Calculated properties

r2SCAN+rVV10 gives SrAuSF (space group Cmme) a formation energy of -2.27 eV/atom.
r2SCAN gives TiBeSi (space group P-6m2) a formation energy of -0.55 eV/atom.
r2SCAN predicts that OsSiS (space group Pmn21) has a formation energy of -0.42 eV/atom.
r2SCAN+rVV10 predicts that Li2SeCl6 (space group P-31m) has a formation energy of -1.22 eV/atom.